Relaxed structures from a DFT study of interstitial Be at the threading screw (c-type) dislocation in AlN (P63mc)

They can include metastable forms and reference structures, such as a clean host or a free molecule. Learned potentials proposed many of the starting structures, and made any amorphous part.

The defect in the dipole's cell (Al336BeN336, charge -1, net moment 1 μB), relaxed in r2SCAN:
673
Lattice="17.0646 -18.8737 2.4891 20.2065 18.8737 -2.4891 0 0 9.9566" pbc="T T T"
N 26.655 11.677 -1.41
N 17.387 11.683 -1.314
N 15.853 14.359 -1.283
N 20.476 11.689 -1.19
N 23.568 11.688 -1.224
N 18.935 14.401 -1.067
Al 14.234 9.91 -1.02
N 22.032 14.397 -1.027
Al 26.678 9.871 -0.87
Al 15.799 7.236 -0.824
Al 25.119 7.181 -0.751
Al 17.357 9.892 -0.758
Al 15.805 12.563 -0.807
N 20.48 17.101 -0.762
Al 23.57 9.881 -0.685
Al 25.133 12.572 -0.664
Al 17.339 4.513 -0.561
Al 18.9 7.194 -0.648
Al 22.011 7.185 -0.625
Al 20.463 9.884 -0.646
Al 18.916 12.582 -0.602
Al 22.025 12.578 -0.557
Al 20.447 4.498 -0.477
Al 23.569 4.485 -0.539
Al 17.363 15.271 -0.463
Al 20.478 15.272 -0.358
N 34.414 1.804 -0.217
N 4.921 4.513 -0.102
N 31.33 1.904 0.043
Al 1.82 0.885 0.113
Al 4.913 0.887 0.103
N 7.984 4.63 0.098
Al 14.098 -0.917 0.193
Al 26.492 -0.921 0.177
Al 35.983 0.879 0.174
N 9.338 2.091 0.181
N 32.854 4.532 0.225
Al 7.952 0.934 0.258
Al 32.809 0.902 0.322
N 9.599 7.227 0.398
Al 15.756 -3.579 0.487
Al 6.462 3.605 0.486
N 11.16 9.919 0.537
N 11.068 -4.507 0.604
N 11.158 4.526 0.587
N 29.792 -4.508 0.663
Al 29.601 -1.3 0.686
Al 11.064 1.513 0.675
N 29.722 4.5 0.676
Al 12.66 -3.528 0.824
Al 7.982 6.366 0.805
N 12.709 7.227 0.758
Al 26.598 -6.332 0.864
Al 28.087 -3.777 0.859
Al 31.329 3.529 0.917
Al 9.452 3.79 0.885
N 28.19 7.186 0.877
N 14.262 9.921 0.883
N 12.868 1.98 1.034
N 26.64 9.872 1.03
N 7.991 -4.489 1.065
N 26.614 4.487 1.108
N 14.275 4.571 1.094
N 15.814 7.225 1.077
N 25.083 7.184 1.145
N 17.372 9.898 1.141
N 15.84 12.591 1.087
Al 11.133 -6.292 1.182
N 31.371 -1.857 1.173
N 9.575 -1.734 1.236
N 28.187 1.746 1.228
Al 11.119 6.327 1.164
N 23.551 9.891 1.215
N 25.107 12.592 1.238
Al 9.577 -9.001 1.322
Al 29.746 -6.271 1.276
N 17.335 4.484 1.338
Al 29.782 6.267 1.278
N 18.9 7.185 1.252
N 21.994 7.182 1.277
Al 12.675 9.024 1.315
N 20.461 9.889 1.255
N 18.933 12.596 1.297
N 22.019 12.595 1.342
N 4.922 -4.48 1.361
N 20.431 4.477 1.424
N 23.531 4.476 1.364
N 17.416 15.297 1.432
Al 9.574 -3.618 1.519
N 6.448 -1.775 1.541
N 25.041 1.781 1.529
Al 28.209 3.585 1.545
Al 28.227 8.968 1.468
Al 14.233 11.717 1.479
N 20.492 15.297 1.54
Al 8.026 -6.306 1.558
N 15.753 1.759 1.573
Al 12.699 3.699 1.556
Al 26.664 6.285 1.629
Al 14.233 6.362 1.573
Al 15.788 9.023 1.625
Al 31.337 -3.603 1.654
N 3.376 -1.773 1.689
N 34.413 -1.759 1.691
N 18.857 1.776 1.656
N 21.957 1.776 1.653
Al 25.113 8.974 1.719
Al 26.665 11.643 1.673
Al 17.33 6.306 1.811
Al 18.901 8.988 1.804
Al 22.01 8.983 1.838
Al 17.362 11.684 1.763
Al 15.823 14.369 1.774
Al 6.485 -3.611 1.929
Al 15.763 3.618 1.91
Al 25.104 3.603 1.934
Al 20.444 6.293 1.907
Al 23.555 6.288 1.851
Al 20.468 11.678 1.887
Al 23.572 11.675 1.854
N 17.271 -0.924 1.978
N 20.369 -0.919 1.955
N 23.42 -0.929 1.959
N 26.333 -0.929 2.017
N 1.813 0.924 2.013
N 4.916 0.933 2.009
Al 18.932 14.367 2.012
Al 3.38 -3.604 2.095
N 14.073 -0.97 2.112
N 7.958 0.947 2.123
N 35.959 0.925 2.071
Al 18.873 3.607 2.064
Al 21.987 3.601 2.07
Al 22.034 14.37 2.051
N 18.848 -3.611 2.243
N 21.954 -3.617 2.25
Al 7.895 -0.88 2.234
Al 10.674 -0.701 2.212
Be 29.076 0.848 2.228
Al 26.549 0.889 2.166
Al 14.122 0.955 2.183
N 18.876 -14.376 2.344
Al 32.768 -0.95 2.346
N 29.129 -0.727 2.305
Al 17.297 0.916 2.325
Al 20.408 0.914 2.346
Al 23.508 0.909 2.312
N 32.75 0.941 2.251
Al 20.508 17.065 2.312
N 15.756 -14.377 2.442
N 20.415 -6.299 2.424
N 15.738 -3.616 2.382
N 25.063 -3.63 2.382
Al 1.823 -0.91 2.401
Al 4.913 -0.909 2.352
Al 35.976 -0.913 2.414
N 10.981 1.016 2.442
N 6.48 3.629 2.392
N 17.317 -11.69 2.52
N 20.427 -11.679 2.486
N 18.868 -8.992 2.516
N 21.974 -8.978 2.544
N 17.309 -6.301 2.485
N 23.529 -6.309 2.511
N 23.523 -11.638 2.602
N 15.765 -9.003 2.633
Al 18.832 -1.78 2.648
N 14.208 -11.673 2.7
N 25.095 -8.987 2.723
N 14.204 -6.341 2.689
N 12.632 -3.68 2.729
N 28.16 -3.709 2.711
Al 15.72 -1.765 2.719
Al 21.907 -1.784 2.65
Al 24.913 -1.79 2.744
Al 3.363 1.784 2.691
N 9.556 3.712 2.744
N 8.028 6.342 2.706
N 26.637 -6.323 2.765
Al 27.804 -1.876 2.757
Al 6.445 1.793 2.783
Al 34.379 1.752 2.831
N 31.265 3.637 2.827
Al 17.324 -15.298 2.894
Al 20.429 -15.292 2.867
N 12.644 -8.995 2.889
Al 20.404 -4.482 2.894
Al 18.877 -12.599 3.04
N 11.082 -11.679 3
Al 17.311 -4.481 2.957
Al 23.502 -4.49 2.965
Al 9.495 1.867 3.048
Al 4.911 4.491 2.974
Al 14.212 -15.305 3.06
Al 15.774 -12.603 3.144
Al 21.972 -12.581 3.082
Al 17.329 -9.903 3.146
Al 20.422 -9.887 3.104
Al 18.87 -7.187 3.063
Al 21.963 -7.177 3.083
N 11.087 -6.307 3.083
N 11.159 6.3 3.065
Al 23.512 -9.861 3.216
N 9.537 -8.995 3.221
Al 15.784 -7.209 3.191
N 29.793 -6.234 3.18
Al 14.234 -4.542 3.173
Al 26.593 -4.515 3.237
Al 7.979 4.539 3.229
N 29.735 6.291 3.181
N 12.71 9 3.215
Al 14.23 -9.897 3.33
Al 25.062 -7.188 3.26
Al 12.719 -1.96 3.318
Al 31.276 1.866 3.344
Al 32.871 4.494 3.269
Al 12.676 -12.588 3.39
N 9.433 -3.724 3.388
N 28.067 3.711 3.433
N 28.196 8.981 3.368
N 14.267 11.711 3.376
Al 26.637 -9.852 3.466
Al 12.679 -7.21 3.479
N 7.966 -6.332 3.459
N 12.665 3.54 3.453
N 14.246 6.291 3.468
N 26.608 6.325 3.531
Al 9.567 7.218 3.468
N 15.807 8.997 3.523
Al 11.124 -9.906 3.627
Al 28.194 -7.15 3.571
N 31.42 -3.526 3.566
N 25.088 8.99 3.62
Al 11.126 9.925 3.614
N 26.647 11.663 3.574
Al 11.104 -4.523 3.671
Al 11.074 4.52 3.685
Al 29.738 4.491 3.743
N 17.342 6.28 3.71
N 18.913 8.977 3.704
N 22.005 8.981 3.739
N 17.388 11.678 3.66
N 15.88 14.373 3.666
Al 9.572 -7.219 3.842
Al 29.755 -4.416 3.752
N 6.447 -3.575 3.839
N 10.966 -1.358 3.806
N 29.511 1.27 3.764
N 15.776 3.574 3.8
N 25.059 3.578 3.847
N 20.442 6.276 3.807
N 23.533 6.277 3.754
Al 12.662 7.218 3.846
N 20.478 11.685 3.788
N 23.566 11.693 3.754
Al 28.219 7.188 3.948
N 18.955 14.386 3.913
N 3.367 -3.575 3.995
N 26.509 0.862 4.041
N 18.873 3.58 3.963
N 21.969 3.576 3.971
Al 14.225 9.917 3.958
N 22.043 14.396 3.952
N 7.919 -0.86 4.081
Al 29.484 -0.632 4.145
N 14.11 0.874 4.097
Al 14.192 4.505 4.147
Al 26.67 9.866 4.112
Al 7.981 -4.6 4.182
Al 9.296 -2.056 4.209
N 17.289 0.882 4.218
N 20.399 0.883 4.246
N 23.482 0.875 4.215
Al 27.908 2.039 4.234
Al 26.609 4.578 4.22
Al 15.773 7.209 4.153
Al 25.094 7.208 4.229
Al 17.349 9.885 4.218
Al 15.814 12.57 4.156
N 20.533 17.099 4.213
N 1.842 -0.875 4.298
N 4.908 -0.873 4.251
N 36.051 -0.869 4.304
N 33.018 -0.845 4.269
Al 12.442 1.777 4.252
Al 18.886 7.191 4.329
Al 20.457 9.882 4.333
Al 23.562 9.889 4.294
Al 25.133 12.576 4.315
Al 4.923 -4.508 4.44
Al 17.306 4.504 4.413
Al 23.534 4.498 4.443
Al 21.997 7.19 4.355
Al 18.92 12.573 4.379
Al 22.026 12.579 4.422
N 18.859 -1.812 4.546
Al 20.426 4.5 4.501
Al 17.395 15.262 4.512
N 15.786 -1.823 4.614
N 21.947 -1.815 4.55
N 25.028 -1.817 4.642
N 3.398 1.814 4.591
Al 15.693 1.813 4.593
Al 25.043 1.804 4.648
Al 20.493 15.27 4.617
Al 6.454 -1.808 4.68
N 28.082 -1.82 4.656
Al 31.519 -1.81 4.671
Al 34.511 -1.813 4.74
N 6.532 1.817 4.684
Al 18.844 1.814 4.726
Al 21.956 1.811 4.733
N 34.462 1.831 4.727
N 17.318 -15.265 4.794
N 20.434 -15.26 4.767
N 20.417 -4.503 4.794
Al 3.381 -1.81 4.774
N 18.879 -12.58 4.94
N 17.315 -4.51 4.856
N 23.534 -4.507 4.866
N 9.711 1.87 4.906
N 4.946 4.505 4.876
N 14.192 -15.273 4.958
N 15.761 -12.585 5.044
N 21.99 -12.565 4.983
N 17.325 -9.903 5.045
N 20.432 -9.883 5.005
N 18.873 -7.199 4.963
N 21.983 -7.187 4.984
Al 20.405 -0.879 5.038
N 23.543 -9.864 5.116
N 15.781 -7.235 5.09
N 14.259 -4.621 5.069
N 26.674 -4.488 5.13
Al 17.325 -0.877 5.052
Al 23.486 -0.873 5.065
Al 26.597 -0.881 5.106
Al 1.84 0.887 5.09
Al 4.951 0.885 5.092
Al 36.013 0.886 5.141
N 8.062 4.528 5.119
Al 17.316 -17.096 5.207
N 14.208 -9.891 5.229
N 25.106 -7.186 5.157
N 12.909 -2.081 5.151
Al 14.294 -0.921 5.222
Al 8.142 0.929 5.187
N 31.476 1.998 5.205
N 32.897 4.58 5.165
N 12.647 -12.563 5.284
Al 18.871 -3.578 5.323
Al 21.968 -3.581 5.325
Al 32.951 0.919 5.32
Al 18.876 -14.397 5.421
N 26.672 -9.864 5.365
N 12.649 -7.216 5.381
Al 15.78 -3.595 5.448
N 9.611 7.213 5.366
Al 15.764 -14.408 5.517
N 11.093 -9.899 5.528
N 28.24 -7.165 5.468
Al 20.423 -6.278 5.504
Al 25.067 -3.576 5.462
Al 6.485 3.589 5.48
N 11.157 9.905 5.513
Al 17.329 -11.705 5.598
Al 20.425 -11.687 5.564
Al 18.877 -8.99 5.593
Al 21.972 -8.972 5.626
Al 17.331 -6.29 5.559
Al 23.525 -6.275 5.596
N 11.091 -4.514 5.569
N 11.178 4.521 5.578
N 29.717 4.493 5.644
Al 23.514 -11.658 5.69
Al 15.791 -9.013 5.713
N 9.543 -7.21 5.743
N 29.819 -4.413 5.653
Al 11.187 -1.494 5.654
N 12.705 7.212 5.743
Al 14.228 -11.695 5.774
Al 25.081 -8.968 5.802
Al 14.264 -6.355 5.783
Al 26.637 -6.263 5.834
Al 28.173 -3.452 5.792
Al 29.768 1.387 5.817
Al 9.584 3.544 5.805
Al 8.021 6.309 5.776
N 28.187 7.199 5.849
Al 12.796 -3.777 5.859
Al 31.415 3.709 5.928
N 14.262 9.904 5.857
Al 12.678 -9.008 5.967
N 9.385 -1.966 6.021
N 14.262 4.502 6.03
N 15.808 7.203 6.049
N 26.65 9.895 6.012
Al 11.122 -11.698 6.084
Al 11.132 -6.313 6.148
N 7.98 -4.557 6.086
N 27.973 1.938 6.054
N 26.6 4.543 6.123
N 25.079 7.205 6.129
N 17.376 9.878 6.117
N 15.86 12.545 6.055
Al 29.738 -6.22 6.238
N 12.676 1.751 6.196
Al 11.115 6.305 6.154
Al 29.777 6.28 6.25
N 18.902 7.18 6.23
N 20.464 9.888 6.234
N 23.552 9.9 6.195
N 25.118 12.604 6.214
Al 9.577 -9.006 6.298
N 4.924 -4.475 6.339
N 17.336 4.486 6.316
N 23.533 4.47 6.344
N 21.996 7.182 6.256
Al 12.675 9.011 6.292
N 18.936 12.589 6.279
N 22.024 12.599 6.322
N 20.436 4.475 6.402
Al 28.232 8.982 6.448
Al 14.238 11.696 6.447
N 17.408 15.286 6.415
Al 9.554 -3.684 6.544
N 15.802 1.786 6.497
Al 12.677 3.633 6.485
Al 14.227 6.317 6.527
N 20.496 15.296 6.516
Al 8.021 -6.348 6.562
N 31.614 -1.797 6.565
N 34.574 -1.783 6.637
N 6.503 -1.746 6.575
N 25.084 1.739 6.551
N 18.877 1.777 6.628
N 21.978 1.769 6.636
Al 28.181 3.658 6.596
Al 26.658 6.325 6.631
Al 15.787 9.004 6.597
Al 31.384 -3.636 6.687
N 3.406 -1.769 6.675
Al 25.117 8.994 6.702
Al 17.373 11.658 6.743
Al 26.688 11.677 6.652
Al 17.332 6.305 6.789
Al 23.558 6.287 6.831
Al 18.906 8.981 6.783
Al 22.014 8.984 6.817
Al 23.581 11.684 6.832
Al 15.862 14.289 6.78
Al 6.494 -3.606 6.908
N 20.416 -0.921 6.937
Al 15.77 3.621 6.887
Al 25.11 3.592 6.914
Al 20.447 6.291 6.886
Al 20.474 11.677 6.866
N 26.727 -0.995 7.037
N 17.324 -0.924 6.957
N 23.524 -0.931 6.955
N 1.846 0.925 6.991
N 4.963 0.934 6.987
N 36.015 0.928 7.047
Al 18.88 3.607 7.04
Al 18.936 14.368 6.989
Al 22.042 14.374 7.029
N 17.351 -17.058 7.106
Al 3.389 -3.601 7.078
N 14.29 -0.931 7.085
N 8.168 0.983 7.107
Al 21.993 3.598 7.052
N 18.868 -3.611 7.223
N 21.976 -3.617 7.224
Al 8.134 -0.943 7.18
Al 30.288 -0.609 7.171
Al 11.565 0.734 7.176
Al 14.35 0.896 7.194
Al 26.715 0.918 7.168
N 32.944 0.935 7.195
N 18.89 -14.374 7.322
Al 4.959 -0.906 7.336
Al 17.338 0.918 7.299
Al 20.429 0.913 7.327
Al 23.542 0.908 7.309
Al 20.508 17.061 7.297
N 15.774 -14.367 7.418
N 20.425 -6.3 7.404
N 15.763 -3.618 7.353
N 25.092 -3.631 7.354
N 11.274 -0.984 7.41
Al 1.86 -0.908 7.383
Al 33.104 -0.899 7.36
Al 36.064 -0.911 7.403
N 6.503 3.625 7.376
N 17.326 -11.687 7.498
N 20.438 -11.682 7.465
N 18.875 -8.993 7.494
N 21.985 -8.985 7.524
N 17.318 -6.303 7.46
N 23.539 -6.302 7.495
N 23.548 -11.668 7.586
N 15.772 -8.997 7.613
Al 18.871 -1.78 7.63
Al 21.968 -1.785 7.626
N 14.22 -11.658 7.673
N 25.102 -8.99 7.698
N 14.22 -6.327 7.683
N 26.657 -6.321 7.723
N 12.691 -3.694 7.717
N 28.224 -3.646 7.716
Al 15.797 -1.782 7.74
Al 25.095 -1.778 7.676
N 29.843 1.131 7.695
Al 3.394 1.786 7.665
Al 6.518 1.775 7.718
N 9.612 3.694 7.711
N 8.04 6.35 7.668
Al 20.445 -15.292 7.844
Al 34.464 1.783 7.839
N 31.35 3.724 7.79
Al 17.338 -15.293 7.871
N 12.647 -8.989 7.867
Al 17.328 -4.486 7.931
Al 20.422 -4.48 7.872
Al 23.524 -4.477 7.949
Al 14.237 -15.285 8.028
Al 18.885 -12.597 8.018
N 11.088 -11.675 7.986
Al 18.878 -7.188 8.041
N 11.091 -6.282 8.049
Al 12.749 -1.848 8.014
Al 4.925 4.484 7.955
Al 15.784 -12.594 8.12
Al 21.984 -12.589 8.063
Al 17.335 -9.9 8.125
Al 20.429 -9.889 8.083
Al 21.973 -7.179 8.062
N 29.783 -6.279 8.14
N 11.163 6.319 8.056
N 29.741 6.283 8.148
Al 23.526 -9.877 8.191
N 9.542 -8.977 8.199
Al 15.795 -7.205 8.178
Al 25.076 -7.185 8.227
Al 14.265 -4.525 8.2
Al 26.623 -4.507 8.169
Al 31.409 1.895 8.177
Al 8.008 4.551 8.158
N 12.715 9.004 8.193
Al 14.237 -9.885 8.309
Al 28.183 -1.913 8.291
Al 9.522 1.973 8.302
Al 32.921 4.525 8.29
N 28.199 8.974 8.347
Al 12.701 -12.556 8.371
Al 26.637 -9.868 8.441
N 9.586 -3.52 8.442
N 12.818 3.739 8.355
N 14.287 6.344 8.428
N 14.274 11.692 8.351
Al 12.682 -7.2 8.453
Al 28.189 -7.17 8.548
N 8.006 -6.274 8.457
N 31.451 -3.746 8.536
N 28.207 3.542 8.486
N 26.644 6.274 8.524
Al 9.568 7.218 8.452
N 15.822 9.009 8.499
Al 11.126 -9.896 8.608
Al 11.145 4.532 8.644
N 25.101 8.977 8.599
Al 11.125 9.909 8.593
Al 11.176 -4.503 8.667
Al 29.772 -4.499 8.734
Al 29.813 4.487 8.739
N 17.358 6.288 8.692
N 23.548 6.267 8.73
N 18.919 8.98 8.684
N 22.011 8.978 8.717
Al 9.589 -7.199 8.833
N 6.476 -3.561 8.799
N 29.903 -1.308 8.792
N 11.28 1.382 8.778
N 15.809 3.586 8.797
N 25.095 3.557 8.806
N 20.453 6.275 8.786
Al 12.68 7.228 8.813
N 18.896 3.58 8.939
Al 28.233 7.177 8.935
N 3.382 -3.573 8.976
N 14.33 0.876 9.042
N 21.992 3.573 8.95
Al 8.062 -4.49 9.139
N 8.142 -0.859 9.095
N 26.724 0.836 9.073
Al 14.275 4.61 9.146
N 4.961 -0.872 9.228
N 33.008 -0.875 9.208
N 17.349 0.883 9.199
N 20.433 0.883 9.225
N 23.546 0.874 9.201
Al 28.461 1.725 9.214
Al 12.953 2.07 9.178
Al 26.689 4.476 9.181
Al 31.552 -2.005 9.273
Al 9.812 -1.762 9.253
N 1.851 -0.88 9.281
N 36.037 -0.883 9.301
Al 4.951 -4.496 9.416
N 18.833 -1.81 9.528
N 21.931 -1.819 9.519
Al 6.56 -1.801 9.594
N 15.705 -1.807 9.642
N 25 -1.847 9.557
N 3.37 1.814 9.564
N 6.454 1.832 9.614
Al 15.803 1.818 9.634
Al 25.16 1.794 9.587
N 20.45 -15.259 9.744
Al 3.41 -1.808 9.745
Al 18.887 1.815 9.712
Al 21.999 1.807 9.71
N 17.337 -15.26 9.772
N 17.29 -4.5 9.834
N 20.405 -4.501 9.772
N 23.518 -4.511 9.849
Al 34.48 -1.816 9.755
N 14.225 -15.253 9.933
N 18.883 -12.576 9.918
N 18.863 -7.193 9.942
N 12.524 -1.855 9.873
N 15.77 -12.572 10.021
N 21.994 -12.571 9.963
N 17.32 -9.889 10.025
N 20.429 -9.883 9.984
N 21.973 -7.19 9.961
Al 17.288 -0.875 10.04
Al 20.394 -0.882 10.012
Al 23.478 -0.889 10.016
N 23.535 -9.874 10.089
N 15.758 -7.2 10.074
N 25.081 -7.222 10.127
N 26.594 -4.614 10.064
N 14.178 -4.517 10.091
N 27.912 -2.068 10.127
Al 17.352 -17.089 10.187
N 14.209 -9.876 10.207
N 12.672 -12.543 10.269
N 26.667 -9.871 10.344
Al 18.856 -3.577 10.3
Al 21.957 -3.58 10.304
Al 18.889 -14.393 10.4
N 12.635 -7.202 10.35
Al 25.062 -3.593 10.429
Al 15.787 -14.392 10.497
Al 20.429 -11.687 10.542
N 11.093 -9.892 10.505
N 28.227 -7.189 10.455
Al 17.32 -6.28 10.542
Al 20.416 -6.277 10.481
Al 17.333 -11.694 10.577
Al 18.875 -8.985 10.572
Al 21.969 -8.974 10.601
Al 23.517 -6.283 10.567
Al 23.518 -11.664 10.659
Al 15.784 -8.99 10.692
N 9.546 -7.2 10.73
Al 14.243 -11.676 10.759
Al 25.068 -8.988 10.779
Al 14.223 -6.298 10.754
Al 12.676 -8.994 10.945
Al 11.128 -11.694 11.057
N 17.328 -17.064 12.087
